With r2SCAN+U, we obtain for Y₇Cu₁₆FeO₃₂ (#5) (remark: the magnetic order is undecided) a net magnetization of 0.05 μB/atom.
With r2SCAN+rVV10, we obtain for La4Ir2I3 (P-3m1) an elastic shear modulus of 17 GPa and a Young's modulus of elasticity of 43 GPa.
With r2SCAN, harmonic, we obtain for Cu18Sc17AlO36 (P-3m1) (element: Al) a r2SCAN-calculated lowest optical vibrational frequency at Γ (minus sign for imaginary modes) of 53 cm-1, a highest optical phonon frequency at the Gamma point calculated with r2SCAN without LO/TO splitting of 749 cm-1, an ω_min at cell-doubling q-points (r2SCAN, negative if imaginary) of 32 cm-1, a largest imaginary phonon frequency (r2SCAN, given as negative, 0 if none) of 0 cm-1, an upper limit of the r2SCAN phonon spectrum of 751 cm-1 and a phonon DOS centroid (r2SCAN) of 338 cm-1.
With r2SCAN, we obtain for interstitial N in Hf2B3 (Cmcm) an interstitial nitrogen binding energy of 1.75 eV, a ΔV on adding one N atom of 6.0 Å^3 and a net spin moment change of the simulation cell after inserting one nitrogen atom of 0.00 μB.
Calculations on ZnBe2Se3 (Cc) (start: r²SCAN) with G₀W₀@r2SCAN yield a smallest direct quasiparticle gap from G0W0 on top of r2SCAN of 4.41 eV and a lowest direct bandgap relative to the fundamental bandgap (one-shot GW from r2SCAN) of 0.27 eV.
With r2SCAN+rVV10, we obtain for HgAs₂ (#164) a bulk modulus of 27 GPa.
With r2SCAN+rVV10, we obtain for Hf3Te2 (I4/mmm) an atomic volume of 24.8 A^3/atom.
Calculations on the Nb₅S₄ (110) surface (#87) with RPBE yield an adsorption energy of atomic hydrogen at the GGA-RPBE level of 0.01 eV.
Calculations on a Coᵢ center in Ag₂CdSnTe₃S (#8) with the study of a defect (r2SCAN+rVV10, against HSE06's band edges) yield an energy of formation of the defect with the Fermi energy at the gap centre, in the growth limit that favours it of 1.96 eV and an interstitial formation energy at mid-gap (elemental reference) of 1.37 eV.
Calculations on Co₂Nb₄Se₁₃ (#12) with r2SCAN+rVV10 yield a D_calc of 6.07 g/cm^3, a ΔE vs. competing phases of 54 meV per atom, a cohesive energy of the solid of 4.51 eV per atom and a total density of states (TDOS) at E_F of 0.07 per eV per atom.
With r2SCAN, we obtain for RhIr₂ (#71) an average formation energy E_f for a vacancy set of 1.77 eV.
Calculations on CuBC₄N₄ (#215) with r2SCAN+rVV10 yield a D_calc of 1.91 g/cm^3, a ΔE vs. competing phases of 516 meV per atom and a cohesive energy of the solid of 5.82 eV per atom. Experiment gives it a density of 1.849 g/cm³ (from X-ray cell).